Calculated properties

Crystal  Case  Theory  Remark  Dopant segregation energy with respect to the film centre (negative if favourable) [eV per N]
substrate-free HfO<sub>2</sub> film 6 cation layers thick, cut parallel to the (111) plane of the monoclinic P21/c crystal  bare, doped with 2 N for O and 1 O vacancy per 49 Å² cell, dopants in the outermost cation layer  r2SCAN+rVV10  this method missed its lab check  -0.643